monoclinic HfZrRuN3 (space group No. 11) by PET-OMat-S (machine-learned potential) → Voigt–Reuss–Hill shear modulus 115.5 GPa, aggregate Young's modulus Y (VRH) 297.2 GPa, ν_VRH 0.287, polycrystalline longitudinal sound velocity 6.236 km/s, isotropic aggregate V_S 3.409 km/s, θ_D from the mean sound velocity 501.5 K
WTiS3Se (space group P3m1), at 3 GPa by DFT (PBEsol) → electronic DOS in a window of about ±0.2 eV centered on the Fermi energy 0.279 states/eV per atom
orthorhombic Mo3ReSe8 (space group No. 25), fixed Mo3ReS8 cell by DFT-LDA → electronic DOS in a window of about ±0.4 eV centered on the Fermi energy 0.228 states/eV per atom
ScN (space group Fm-3m), on the lattice of InN by MACE-MPA-0 (machine-learned potential) → polycrystalline longitudinal sound velocity 8.934 km/s, isotropic aggregate V_S 5.759 km/s, θ_D from the mean sound velocity 801.8 K; vs measured: unstrained ScN (Fm-3m): Debye temperature 721 K
rhombohedral InAl3Sb4 (space group No. 160) by DFT-LDA (remark: doubtful) → c 42.89 Å
cubic Fe5ZnO8 (space group No. 216), -2.4% [110] uniaxial strain by PET-OMat-S (machine-learned potential) → mean atomic volume 11.2 Å^3/atom
trigonal In6Ga2Se5S3 (space group No. 156), -1.5% [1-100] uniaxial strain by PBE+D3(BJ) → hole effective mass m_h* harmonically averaged over directions 0.205 m0, total energy per atom referenced to zero strain 1.233 meV atom⁻¹, axial stress under uniaxial loading (tensile positive) -0.946 GPa
Sr2NbTiO6 (space group P4/mmm), +2.25% shear strain between [110] and [001] by DFT (PBE) → electronic DOS in a window of about ±0.2 eV centered on the Fermi energy 0.204 states/eV per atom, total energy per atom referenced to zero strain 1.694 meV atom⁻¹, shearing stress 1.884 GPa